DFT results

rhombohedral LaAlO3, Sr–N complex (Sr_La–N_O) by HSE06 => association energy (energy cost of separating the pair) for E_F at midgap -0.22 eV, association energy (energy cost of separating the pair) for E_F at the CBM -0.22 eV
monoclinic ZrO2 in P21/c, Cl on O's site next to Sr on Zr's site by PBE0 (remark: the host may rearrange around Cl_O(+3); the host may rearrange around Sr_Zr(0)) => association energy (energy cost of separating the pair) for (Cl_O-Sr_Zr) (q = +3) from Cl_O (q = +3) + Sr_Zr (q = 0) 1.05 eV
alpha-quartz SiO2, Al–Al complex (Al_Si–Al_Si) by HSE06 => association energy (energy cost of separating the pair) for (Al_Si-Al_Si) (q = 0) from Al_Si (q = 0) + Al_Si (q = 0) 0.50 eV
Ge, divacancy (V_Ge–V_Ge) by HSE06 => association energy (energy cost of separating the pair) for E_F at midgap 1.36 eV, association energy (energy cost of separating the pair) for E_F at the CBM 0.60 eV
alpha-quartz GeO2 in P3_121, H–P complex (H_i–P_Ge) by HSE06 (remark: the host may rearrange around P_Ge–H_i(0); the host may rearrange around P_Ge(-1); the host may rearrange around H_i(-1)) => association energy (energy cost of separating the pair) for E_F at the CBM 0.63 eV